{"formula": "YMn3Ga9", "sg": "C2/m", "xc": "r²SCAN", "remark": "doubtful", "volume [Å³ per atom]": 16.1}
{"formula": "Ti3WCu3 intermetallic", "sg": "R3m, No. 160", "xc": "EAM (force field)", "bulk modulus [GPa]": 113}
{"formula": "BaSnTi2O6", "sg": "Cm", "xc": "GGA-PBEsol", "remark": "doubtful: it relaxed to a cell whose proportions differ from the given one's by over 8%", "hole mass (harmonic mean over directions) [m_e]": 2.168}
{"formula": "Mn3Sn2 intermetallic", "sg": "Pnma, No. 62", "case": "(001) biaxial strain, ε = -0.75%", "xc": "GGA-PBEsol", "longest distance from Sn to its first shell of neighbours [Å]": 3.145, "strain normal to the (001) plane [%]": 0.525}
{"formula": "AlBa6SbAs", "sg": "P-6, No. 174", "xc": "HSE", "remark": "doubtful: it includes the strain energy of another functional's geometry", "energy of formation [eV per atom]": -0.70}
{"formula": "Li2CdSn intermetallic", "sg": "Fm-3m, No. 225", "xc": "LDA", "volume [Å³ per atom]": 17.1}
{"formula": "Zr4NiIn", "sg": "P4/mcc", "case": "at 6 GPa", "xc": "v2-sregTM", "reflectance at 589 nm [%]": 55.55, "extinction coefficient at 589 nm": 3.209, "refractive index at 193 nm": 1.594, "extinction coefficient at 193 nm": 2.056}
{"formula": "CuPN2", "sg": "I-42d, No. 122", "xc": "DD-PBE0", "calculated smallest direct gap [eV]": 3.545}